Simulation summary

Ca2 Mn1 O8 Ti2 [C2/m, monoclinic] ((001)-plane biaxial strain: +2%, cell clamped out of plane) was studied in DFT (PBEsol), where its average nearest-neighbor distance equals 1.972 Å, its shortest bond length from Ti to its first coordination sphere equals 1.911 Å and its first-shell Ti bond distance (max.) equals 2.110 Å.